[PET-MAD-S 1.6 (machine-learned potential)] PbBiRu (space group Fdd2) (remark: doubtful: the cell and its end members may not have kept one structure): enthalpy of mixing ΔH_mix from the Pnnm end members RuBi2 and RuPb2 = 38.43 meV per atom